{"formula": "4H-SiC", "sg": "P63mc", "case": "Ag on C's site, on the 2b site with 4 Si neighbours at a mean 1.88 Å", "xc": "DD-RSH-CAM", "shortest Ag–Si separation, defect charge +3 [Å]": 2.33, "off-center displacement of Ag (charge state +3) [Å]": 0.06, "shortest Ag–Si separation, defect charge +2 [Å]": 2.29, "off-center displacement of Ag (charge state +2) [Å]": 0.21, "shortest Ag–Si separation, defect charge +1 [Å]": 2.24, "off-center displacement of Ag (charge state +1) [Å]": 0.34}
{"formula": "diamond cubic silicon", "sg": "Fd-3m", "case": "Ag substitutional (Ag_Si)", "xc": "DD-RSH-CAM", "shortest Ag–Si separation, defect charge +1 [Å]": 2.43, "off-center displacement of Ag (charge state +1) [Å]": 0.18, "shortest Ag–Si separation, defect charge 0 [Å]": 2.41, "off-center displacement of Ag (charge state 0) [Å]": 0.12, "shortest Ag–Si separation, defect charge -1 [Å]": 2.39, "off-center displacement of Ag (charge state -1) [Å]": 0.07}